Task: estimate the r2SCAN result for a neutral K-on-Fr antisite defect in F6Fr2KRu (Fm-3m) (pure-element reservoirs, 30-atom supercell).
Answer: defect formation enthalpy ΔHf 0.30 eV

Task: estimate the AM05 result for a neutral Te vacancy (5-fold site) in BaCaTe3Zn (Cmcm) (pure-element reservoirs, 36-atom supercell) (remark: doubtful: it includes the strain energy of another functional's geometry).
Answer: defect formation enthalpy ΔHf 2.45 eV

Task: estimate the BEEF-vdW result for a neutral Pd vacancy (site 1 of 5) in CuPd12Sb3 (P4/mmm) (pure-element reservoirs, 32-atom supercell) (remark: doubtful: it includes the strain energy of another functional's geometry).
Answer: defect formation enthalpy ΔHf 0.95 eV

Task: estimate the rev-vdW-DF2 result for a neutral Al-on-Pd antisite in La2Ir3PdAl4 (P-4m2) (40-atom cell, from the pure elements) (remark: doubtful: it includes the strain energy of another functional's geometry).
Answer: defect formation enthalpy ΔHf 1.26 eV

Q: What does MACE-MPA-0 (machine-learned potential) give for a neutral Co-on-Cr antisite in Cr3Co (Pm-3n) (32-atom cell, Cr-rich)?
A: The defect formation enthalpy ΔHf is -0.51 eV.

Q: What does r2SCAN+D4 give for a neutral Ag interstitial in LiAgCl2 (P-4m2) (32-atom cell, from the pure elements) (remark: doubtful: it includes the strain energy of another functional's geometry)?
A: The defect formation enthalpy ΔHf is 2.04 eV.

Q: What does r2SCAN give for a neutral Zr-on-Sc antisite defect in MgScZr (P4/nmm) (pure-element reservoirs, 24-atom supercell)?
A: The defect formation enthalpy ΔHf is 0.10 eV.

Task: estimate the PBEsol result for a neutral Br-on-Na antisite defect (site 1 of 2) in Br6CdNa2Sn (R3) (pure-element reservoirs, 30-atom supercell).
Answer: defect formation enthalpy ΔHf 3.28 eV